Calculated properties

gas-phase conversion of IrCl₃ to Ir(SiHCl₂)Cl₂ via silylation by SiH₂Cl₂ with release of HCl; r²SCAN-D4//ωB97X-D3(BJ) (remark: not checked against measurements; strong spin-orbit coupling is left out); relative enthalpy of the triplet transition state for step 1 of 2 at 298 K (separated reactants = 0) -110.2 kJ/mol
exchange reaction MoBr₄(g) + Al(CH₃)₃(g) → Mo(CH₃)Br₃(g) + Al(CH₃)₂Br(g); r²SCAN-D4//ωB97X-D3(BJ) (ωB97X-V for some structures) (remark: not checked against measurements; one step's saddle wasn't found in DFT); relative enthalpy of the triplet transition state for step 2 of 2 at 298 K (separated reactants = 0) -67.0 kJ/mol
gas-phase ligand-exchange reaction Co(acac)2 + BCl₃ → Co(acac)Cl + BCl₂OC(CH₃)(CHC(CH₃)(O)), acac: acetylacetonate; r²SCAN-D4//ωB97X-D3(BJ) (remark: not checked against measurements); H(TS) − H(separated reactants) at 298 K, quartet path, step 1 of 2 -26.8 kJ/mol
gas-phase ligand exchange PtH(MeCp)(CH3)2 + AlH3 → PtH2(MeCp)(CH3) + AlH2(CH3); ωB97M-V//ωB97X-D3(BJ) (remark: not checked against measurements); enthalpy change at 298 K from the separated reactants to the singlet activated complex of step 2 of 2 -21.1 kJ/mol